First-principles data

r2SCAN meta-GGA run on CoLuC2 [Amm2, no. 38] finished: bulk modulus B0 = 189 GPa
DFT (PBEsol) run on ThCeO4 [P4/mmm, no. 123] finished: E_f = -3.7 eV/atom
r2SCAN+rVV10 run on Ag2GeTeS2 [Imm2, no. 44] finished: E_f = -0.2 eV/atom
r2SCAN+U run on Ca4NdV3O13 [P-3], (01-11) surface, on: anion finished: ΔE_H* (anion site) = -0.83 eV
r2SCAN meta-GGA run on Au2BaGeS4 [I222, no. 23] finished: bulk modulus B0 = 33 GPa
r2SCAN+rVV10 run on W3TeS5 [Cmc21] finished: bulk modulus B0 = 53 GPa
r2SCAN+D4 run on Nb2TeBr3 [C2/m], (001) surface finished: valence band maximum below the vacuum level = 4.7 eV
r2SCAN+rVV10 run on Y4Th2Zr3O14Cl2F2 [P-3m1] finished: magnetization M = 0.0 μ_B/atom